Computed values

L12 Mn3Ge (Pm-3m); r²SCAN; DOS(EF) 0.54 per eV per atom
PuMnGe (P63/mmc); r²SCAN; local magnetic moment on Pu 4.96 μ_B; local magnetic moment on Mn -3.83 μ_B; local magnetic moment on Ge -0.07 μ_B
Pt6Bi2As (C2/m); r²SCAN; optical absorption per unit volume of a small spherical particle in water between 400 and 700 nm 12 μm²/μm³; optical absorption per unit volume of a small spherical particle in water between 700 and 1350 nm 4.3 μm²/μm³
RbLaBe2F8 (R-3, no. 148); r²SCAN; shortest Be–F distance 1.47 Å; shortest La–F distance 2.36 Å; shortest Rb–F distance 2.99 Å
Zr2AsPS2 (Imm2, no. 44); r²SCAN; P 3p-band center vs. EF (occupied states) -2.97 eV; number of electrons in occupied 3p states per S atom 4.6; S 3p-band center vs. EF (occupied states) -3.37 eV
InNbF6 (Fm-3m, no. 225); r2SCAN shifted to the HSE06 gap; RI (long-wavelength limit) 1.49; optical permittivity ε_opt 2.23; refractive index at 589 nm 1.52; Abbe number Vd 27; direct absorption edge (α = 1 μm⁻¹) 4.10 eV; computed blueshift of the absorption onset from the bandgap 0.16 eV
CdAl2Te3Se (P1); HSE; computed smallest direct gap 2.57 eV; computed SOC-corrected band gap 2.34 eV; computed direct band gap with SOC 2.34 eV
PrCuSn2 (Cmcm, no. 63); r²SCAN; absorptive part of the interband relative permittivity at 0.5 eV 86; absorptive part of the interband relative permittivity at 0.75 eV 51; absorptive part of the interband relative permittivity at 1 eV 38; absorptive part of the interband relative permittivity at 1.25 eV 30; absorptive part of the interband relative permittivity at 1.5 eV 31; absorptive part of the interband relative permittivity at 2 eV 23